DFT results

SiSSe in #12, (001)-plane biaxial strain: -1.5% | vdW-DF3-opt1 (remark: doubtful: it relaxed to a cell whose proportions differ from the given one's by over 8%) | atomic volume 24.9 Å³ per atom
TiPtAg in #107 | HSE06 | atomic volume 16.1 Å³ per atom
PbSi$_{4}$C$_{5}$ in #82 | PBEsol | atomic volume 11.5 Å³ per atom
SrCaGe$_{2}$Se$_{4}$ in #10, (001)-plane biaxial strain: -1.2% | PET-OMat-S (machine-learned potential) | atomic volume 25.8 Å³ per atom
SrCaSc$_{4}$O$_{8}$ in #216, (110)-plane biaxial strain: +2.25% | r2SCAN | atomic volume 14.1 Å³ per atom
CaCu$_{2}$InS$_{4}$ in #121 | PBEsol | atomic volume 19.2 Å³ per atom
In2GaBSb2P2 in Pmm2 | HISS | atomic volume 23.9 Å³ per atom
LaBi2O4Cl in P4/mmm | PBEsol | atomic volume 17.4 Å³ per atom